DFT results

Hg2Mg3Te5 in I-4m2 was studied in a search for surface states (r²SCAN+rVV10), where its computed energy depth to which empty surface states extend into the bandgap equals 0.00 eV, its computed extension of filled surface states into the gap from the valence band edge equals 0.00 eV and its computed energy range of the band gap covered by surface states equals 0.00 eV.